First-principles data

RPBE predicts that the (110) surface of bcc Fe [Im-3m] has an adsorption energy of H by RPBE of -0.58 eV, an adsorption energy of CO by RPBE of -1.63 eV and an adsorption energy of H less that of CO by RPBE of 1.04 eV. RPBE predicts that a (11-20)-oriented Ga2Ni2Mg surface [No. 164] has an adsorption energy of H by RPBE of -0.28 eV. RPBE predicts that the (001) surface of FeTi2N3 [P21/m] has an adsorption energy of H by RPBE of -0.38 eV, an adsorption energy of OH by RPBE of 0.08 eV and an adsorption energy of H less that of OH by RPBE of -0.46 eV. RPBE gives a (0001)-oriented Au11PdZr33C30 surface [No. 143] an adsorption energy of H by RPBE of 0.02 eV, an adsorption energy of OH by RPBE of 1.05 eV and an adsorption energy of H less that of OH by RPBE of -1.03 eV. RPBE gives the (100) surface of cubic perovskite BaNbO3 [Pm-3m] (slab: large) an adsorption energy of H by RPBE of -0.22 eV. RPBE predicts that the (001) surface of W8ReAl2Si6 [I4mm] has an adsorption energy of H by RPBE of -0.66 eV. RPBE gives a (11-20)-oriented Bi4Pt3Pd surface [No. 164] (slab: large) an adsorption energy of H by RPBE of -0.12 eV, an adsorption energy of S by RPBE of -0.28 eV and an adsorption energy of H less that of S by RPBE of 0.16 eV. RPBE predicts that the (201) surface of Co2Ni5 [C2/c] has an adsorption energy of H by RPBE of -0.40 eV, an adsorption energy of OH by RPBE of -0.06 eV and an adsorption energy of H less that of OH by RPBE of -0.34 eV. RPBE gives a (011)-oriented IrGe surface [No. 62] an adsorption energy of H by RPBE of -0.36 eV, an adsorption energy of OH by RPBE of -0.08 eV and an adsorption energy of H less that of OH by RPBE of -0.28 eV. RPBE predicts that a (100)-oriented ZnFe3 surface [No. 225] (slab: large) has an adsorption energy of H by RPBE of -0.38 eV, an adsorption energy of N by RPBE of -0.22 eV and an adsorption energy of H less that of N by RPBE of -0.17 eV. RPBE gives a (001)-oriented NiMg2Y2 surface [No. 139] (remark: relaxed again to a volume 11% larger than its try's) an adsorption energy of H by RPBE of -1.05 eV, an adsorption energy of CO by RPBE of -2.52 eV and an adsorption energy of H less that of CO by RPBE of 1.47 eV. RPBE predicts that a (001)-oriented SnNi6Sb surface [No. 59] (slab: large) has an adsorption energy of H by RPBE of -0.41 eV, an adsorption energy of Cl by RPBE of -0.48 eV and an adsorption energy of H less that of Cl by RPBE of 0.08 eV. RPBE gives a (112)-oriented Sn5Cu4Ni2 surface [No. 15] (slab: large) an adsorption energy of H by RPBE of -0.25 eV, an adsorption energy of S by RPBE of -1.04 eV and an adsorption energy of H less that of S by RPBE of 0.79 eV. RPBE gives a (010)-oriented NiLaGe2 surface [No. 63] (slab: large) an adsorption energy of H by RPBE of -0.21 eV, an adsorption energy of CO by RPBE of -0.44 eV and an adsorption energy of H less that of CO by RPBE of 0.23 eV. RPBE gives a (102)-oriented stannite HgCu2GeTe4 surface an adsorption energy of H by RPBE of -0.24 eV. RPBE gives a (010)-oriented MgNa2GeO4 surface [No. 7] an adsorption energy of H by RPBE of 0.76 eV. RPBE gives a (001)-oriented SnPt6Ti surface [No. 123] an adsorption energy of H by RPBE of -0.47 eV, an adsorption energy of CO by RPBE of -1.29 eV and an adsorption energy of H less that of CO by RPBE of 0.82 eV. RPBE gives a (100)-oriented CoFeSi2 surface [No. 4] an adsorption energy of H by RPBE of 0.01 eV. RPBE gives a (211)-oriented Cu4ScP2 surface [No. 136] (remark: relaxed again to a volume 11% larger than its try's) an adsorption energy of H by RPBE of -0.36 eV, an adsorption energy of CH3 by RPBE of 0.74 eV and an adsorption energy of H less that of CH3 by RPBE of -1.11 eV. RPBE gives the (011) surface of Na2PtCuSn2 [P21/c] an adsorption energy of H by RPBE of -0.15 eV, an adsorption energy of OH by RPBE of -0.41 eV and an adsorption energy of H less that of OH by RPBE of 0.26 eV. RPBE gives a (001)-oriented Al2Cu surface [No. 70] (slab: large) an adsorption energy of H by RPBE of -0.14 eV, an adsorption energy of N by RPBE of -0.68 eV and an adsorption energy of H less that of N by RPBE of 0.54 eV. RPBE gives a (111)-oriented Zn6PtRu surface [No. 225] an adsorption energy of H by RPBE of -0.45 eV, an adsorption energy of S by RPBE of -0.87 eV and an adsorption energy of H less that of S by RPBE of 0.42 eV. RPBE gives a (010)-oriented Sc5Se6S2 surface [No. 4] an adsorption energy of H by RPBE of 0.26 eV. RPBE gives a (211)-oriented Ni7Co surface [No. 225] an adsorption energy of H by RPBE of -0.41 eV, an adsorption energy of OH by RPBE of -0.60 eV and an adsorption energy of H less that of OH by RPBE of 0.19 eV. RPBE predicts that a (011)-oriented AlZn3CuPt9Ni2 surface [No. 47] has an adsorption energy of H by RPBE of -0.49 eV, an adsorption energy of OH by RPBE of -0.01 eV and an adsorption energy of H less that of OH by RPBE of -0.48 eV. RPBE predicts that a (011)-oriented Ag3As2O7 surface [No. 62] (slab: large) (remark: relaxed again to an a axis 21% longer than its try's) has an adsorption energy of H by RPBE of -1.41 eV. RPBE gives the (11-22) surface of ScHf2Ti6N9 [P-31m] (slab: large) an adsorption energy of H by RPBE of -0.24 eV. RPBE predicts that a (001)-oriented AlCo2Nd surface [No. 51] has an adsorption energy of H by RPBE of -0.47 eV, an adsorption energy of N by RPBE of -0.73 eV and an adsorption energy of H less that of N by RPBE of 0.26 eV. RPBE predicts that the (001) surface of Ni3SnAs [Pnma] (slab: large) has an adsorption energy of H by RPBE of -0.36 eV, an adsorption energy of O by RPBE of 0.87 eV and an adsorption energy of H less that of O by RPBE of -1.22 eV. RPBE gives a (100)-oriented Nb4Sr3O12 surface [No. 62] an adsorption energy of H by RPBE of -0.66 eV. RPBE predicts that a (111)-oriented Al2Ni20VB6 surface [No. 225] has an adsorption energy of H by RPBE of -0.41 eV, an adsorption energy of OH by RPBE of -0.06 eV and an adsorption energy of H less that of OH by RPBE of -0.35 eV. RPBE predicts that a (001)-oriented Be2Pd3P surface [No. 123] has an adsorption energy of H by RPBE of -0.14 eV, an adsorption energy of S by RPBE of -0.36 eV and an adsorption energy of H less that of S by RPBE of 0.22 eV.